First-principles data

Calculations on a Br atom (bonded to Hf; one of 2 alike) of intact adsorbed HfBr4 on hydroxylated ($\bar{1}$11) surface of monoclinic ZrO$_{2}$ with 4.5 bridging OH groups per nm² (θ = 0.75 nm⁻²) with PBEsol ΔSCF on r²SCAN+rVV10 geometries (remark: its lab check passed, but had no case like this; a bond of the surface opens) yield an E$_{B}$(Br 3d5/2) (adsorbate-free surface E$_{vac}$ = 0, calibrated to one experimental line) of 73.24 eV. Calculations on a Br atom (bonded to Ti, and to Si and Co of the surface; one of 2 alike) of intact adsorbed TiBr4 on Si-terminated bare CoSi$_{2}$(111) surface (outermost trilayer Si-Co-Si) (θ = 0.91 nm⁻²) with r²SCAN ΔSCF on r²SCAN+rVV10 geometries (remark: its lab check passed, but had no case like this; partly dissociated, with a bond stretched by over 18%; at best metastable, as a reacted form is lower) yield an E$_{B}$(Br 3d5/2) (E$_{F}$ = 0, calibrated to one experimental line) of 69.16 eV. Calculations on a Br atom (in BrGa; bonded to Ga) of reacted GaBr3 (split into BrGa (on Cu) and 2 × Br (on Cu)) on bare Cu(111) (coverage 1.14 per nm²) with RPBE ΔSCF on r²SCAN+rVV10 geometries (remark: its lab check passed, but had no case like this; other products may be lower; a charge-transfer final state, so the main line may lie higher) yield an E$_{B}$(Br 3d5/2) (E$_{F}$ = 0, calibrated to one experimental line) of 68.98 eV. Calculations on an added Br atom (bonded to 1 Si at 2.22 Å; 0.8 Å into the amorphous SiO2 from the interface) at a Si dangling bond (backed by three Si, a model of the Pb1 centre) with added Br (charge 0; at the interface) in a stack of SiO$_{2}$/Si(001) interface with r²SCAN ΔSCF on HSE06 geometries (remark: atoms' shifts narrowly missed their lab check; one small model of the interface) yield a Si-VBM-referenced Br 3d5/2 binding energy E$_{b}$ with single-line calibration to experiment of 68.86 eV.